Calculated properties

| Compound | System | Method | Remark | Net spin on all the Hf atoms [electrons] | Net spin on all the O atoms [electrons] | Net spin on all the S atoms [electrons] | Net spin on all the Ti atoms [electrons] |
|---|---|---|---|---|---|---|---|
| m-hafnium dioxide | Ti–S defect pair (Ti_Hf–S_O), +1 charge state, spin-1/2, at the O site with 3 Hf neighbors at an average distance of 2.08 Å, near-C1 symmetry | PBEsol on HSE06 geometries | this charge is never the stable one | 0.04 | 0.48 | 0.47 | 0.01 |